First-principles data

Formula & Space group & Case & Functional & Distance from the Pt atom to its nearest neighbour, Te (charge -2) [Å] & Displacement of the Pt atom from the lattice site (charge -2) [Å] \\
\hline
2H-MoTe$_2$ & #194 & Mo-site Pt & DFT-HSE06 & 2.59 & 0.81 \\